cubic BaSnO3 in Pm-3m by r2SCAN → hole effective mass in the heaviest direction 1.94 m0, energy separation to the next band at the valence band maximum 0.00 eV, minimum direct CB1–CB2 splitting near the CBM 3.92 eV, smallest separation ΔE_min to the next band for near-edge hole states 0.00 eV, splitting between the spin-up and spin-down conduction band minima 0.00 eV, energy separation between the VBM and the opposite-spin valence band edge 0.00 eV